Compound, Case, Functional, Remark, Result
Ge–Si bond oxidation by peracetic acid in water (Ge(SiH3)2F–SiH3 cluster model of SiGe), "explicit solvation by 3 extra waters, 1 molar etchant, oxidation in more than one elementary step", r2SCAN-D4/SMD//B3LYP-D4, this method missed its lab check; ωB97M-V's barriers for Ge and SiGe are far above those from measured etch rates, "overall free-energy barrier ΔG‡ (25 °C, largest climb from the reactants or any earlier minimum) 62.1 kJ mol⁻¹; decadic logarithm of the Eyring–Polanyi rate per bond in s⁻¹ at 25 °C with etchant at 1 mol dm⁻³ 1.9"
"low-k OSG hydrolysis in water with HF assisting (cluster Si(CH3)3-OSiH3, Si-O bond broken)", "3 extra explicit H2O, [etchant] = 1 M, direct route, no adduct", LC-ωPBE-D3(BJ)/SMD//B3LYP-D4, this method missed its lab check, "overall free-energy barrier ΔG‡ (25 °C, largest climb from the reactants or any earlier minimum) 109.7 kJ mol⁻¹; decadic logarithm of the Eyring–Polanyi rate per bond in s⁻¹ at 25 °C with etchant at 1 mol dm⁻³ -6.4"
oxidation of the Ge–H bond in the Ge cluster model GeH(GeH3)F-H by H2O2 in aqueous solution, "explicit solvation by 3 extra waters, 1 molar etchant, oxidation in more than one elementary step", r2SCAN-D4/SMD//B3LYP-D4, this method missed its lab check; ωB97M-V's barriers for Ge and SiGe are far above those from measured etch rates, "overall free-energy barrier ΔG‡ (25 °C, largest climb from the reactants or any earlier minimum) 101.1 kJ mol⁻¹; decadic logarithm of the Eyring–Polanyi rate per bond in s⁻¹ at 25 °C with etchant at 1 mol dm⁻³ -4.9"
"acidic Si–N hydrolysis (cluster: Si(CH3)2(NH2)-NHSiH3, model for: SiCN, etchant: aq. H3O⁺)", "3 additional explicit water molecules, 1 M etchant, associative pathway, not the lowest path found", PBE0-D3(BJ)/SMD//B3LYP-D4, this method missed its lab check; ωB97M-V's Si-N barriers are far below those from measured etch rates, "overall free-energy barrier ΔG‡ (25 °C, largest climb from the reactants or any earlier minimum) 66.1 kJ mol⁻¹"
Si–O bond cleavage in Si(OH)F2-OSiH3 (a cluster model of SiO2) by HF2⁻ in aqueous solution, "1 M etchant, 4 more waters treated explicitly, associative channel", ωB97M-V/C-PCM//B3LYP-D4, this method missed its lab check, ΔG‡ at 25 °C (maximum rise in G from the reactants or any prior on- or off-path minimum) 31.1 kJ mol⁻¹; decadic logarithm of the Eyring–Polanyi rate per bond in s⁻¹ at 25 °C with etchant at 1 mol dm⁻³ 7.3
wet-etch step in which the Ge-O bond of the SiGe oxide model Ge(OH)3-OSiH3 is acid-hydrolyzed with aqueous H3O⁺, "3 additional explicit water molecules, 1 M etchant, associative pathway, not the lowest path found", LC-ωPBE-D3(BJ)/SMD//B3LYP-D4, "this method missed its lab check; probably too high, as the hydronium must stay beside the bond", "overall free-energy barrier ΔG‡ (25 °C, largest climb from the reactants or any earlier minimum) 71.1 kJ mol⁻¹"
In–O bond cleavage in In(OH)2(H2O)-OIn(OH)2(H2O) (a cluster model of In2O3) by H2PO4⁻ in aqueous solution, "3 additional explicit waters, etchant concentration 1 mol L⁻¹, via initial coordination of the entering ligand to the metal, not the lowest route located", PBE0-D3(BJ)/SMD//B3LYP-D4, "this method missed its lab check; rough, as a constrained structure stands in for a saddle; the metal has fewer neighbors than in many solids, so may react far more easily than its film; the metal may hold too few waters; ωB97M-V's barriers on metals are below measured ones; forms with a further bridge, which can be much lower, were left out", "overall free-energy barrier ΔG‡ (25 °C, largest climb from the reactants or any earlier minimum) 43.3 kJ mol⁻¹"
H3PO4-aided reaction of Si(OH)3-N(SiH3)2 (SiN cluster model) with liquid water to break the Si-N bond, "1 M etchant, 3 more waters treated explicitly, associative channel", ωB97M-V/SMD//B3LYP-D4, this method missed its lab check; ωB97M-V's Si-N barriers are far below those from measured etch rates, "overall free-energy barrier ΔG‡ (25 °C, largest climb from the reactants or any earlier minimum) 76.6 kJ mol⁻¹; decadic logarithm of the Eyring–Polanyi rate per bond in s⁻¹ at 25 °C with etchant at 1 mol dm⁻³ -0.6; log10 k_Eyring (second order, per bond, k in L mol⁻¹ s⁻¹, dilute limit, 25 °C) -0.6"
"the aqueous cleavage of the Si-Si bond of Si(OH)-Si at a corner of a ten-atom cage cut from silicon and capped with H, as on a (111) face (a cluster model of silicon) by OH⁻", "3 further explicit waters, etchant at 1 mol/L, direct path with no adduct", LC-ωPBE-D3(BJ)/SMD//B3LYP-D4, this method missed its lab check; a lower path may exist, "overall free-energy barrier ΔG‡ (25 °C, largest climb from the reactants or any earlier minimum) 87.8 kJ mol⁻¹; decadic logarithm of the Eyring–Polanyi rate per bond in s⁻¹ at 25 °C with etchant at 1 mol dm⁻³ -2.6"
hydrolysis of the Ge–Ge bond in the SiGe cluster model GeH(SiH3)2-GeH3 in aqueous solution, "3 additional explicit water molecules, pure water, direct pathway without an adduct", r2SCAN-D4/SMD//B3LYP-D4, this method missed its lab check; ωB97M-V's barriers for Ge and SiGe are far above those from measured etch rates, "overall free-energy barrier ΔG‡ (25 °C, largest climb from the reactants or any earlier minimum) 181.8 kJ mol⁻¹; log10 of the Eyring rate constant per bond (s⁻¹) in pure water at 25 °C -19.1"
aqueous-phase hydrolysis of the Si-Sn linkage by water in the Si(OH)3-SnH3 cluster representing SiGeSn, "+3 explicit H2O, pure H2O, associative, not the lowest path found", ωB97M-V/SMD//B3LYP-D4, this method missed its lab check, "overall free-energy barrier ΔG‡ (25 °C, largest climb from the reactants or any earlier minimum) 60.1 kJ mol⁻¹"
aqueous oxidation of the Si-C bond of Si(OH)3-CH3 (a cluster model of a low-k organosilicate) by H2O2 with F⁻, "multi-step oxidation pathway, 3 extra explicit waters, 1 mol L⁻¹ pre-associated etchant", ωB97M-V/C-PCM//B3LYP-D4, "this method missed its lab check; probably too high, as this functional overestimates saddles with a long O-O bond", "overall free-energy barrier ΔG‡ (25 °C, largest climb from the reactants or any earlier minimum) 156.3 kJ mol⁻¹; log10 of the per-bond transition state theory rate in s⁻¹ at 25 °C with 1 M preformed etchant complex -14.6"